Computed values

Calculations on a zirconium atom occupying a titanium lattice site in FePtTi<sub>2</sub> in P4/mmm, no. 123 (1 out of 16) with DFT (PBEsol) yield a DOS near E<sub>F</sub> (about ±0.4 eV) of 0.901 states/eV per atom.
Calculations on an aluminum atom occupying a palladium lattice site (4-fold site) in hexagonal GePd<sub>2</sub> in P-62m, no. 189 (16.7% Al-doped) with DFT (r2SCAN) yield a DOS near E<sub>F</sub> (about ±0.4 eV) of 0.405 states/eV per atom.